Mg2ZnTe3 (space group Cmc21) by HSE06 => calculated band gap 2.96 eV